DFT results

compound & space group & method & remark & energy of mixing ΔE$_{mix}$ (reference states: CuCNS and AgCNS, both in space group R3m) [meV per atom] \\
\hline
Cu$_2$AgC$_3$N$_3$S$_3$ & Cm & LDA & doubtful: it includes the strain energy of another functional's geometry & 2.637 \\